Calculated properties

compound & functional & result \\
\hline
Cu(111) on top of Ti-terminated PbTiO3(100) & r2SCAN+rVV10 with HSE06 band edges & n-type Schottky barrier height 0.769 eV \\
tetragonal ScVO4(100) grown on tetragonal TlInTe2(110) & r2SCAN+rVV10 with HSE06 band edges & valence band step from TlInTe2 to ScVO4 -3.80 eV; conduction band step from TlInTe2 to ScVO4 -0.577 eV \\
F-43m TiCoSb(110) on Fd-3m Ge(100), fit 2 & r2SCAN+rVV10 & smallest cross-interface atomic separation 2.25 Å; potential step due to the interface dipole -0.787 eV \\
film of orthorhombic W2C(101) on post-perovskite CaPtO3(010) & r2SCAN+rVV10 & smallest cross-interface atomic separation 1.83 Å; potential step due to the interface dipole -2.24 eV \\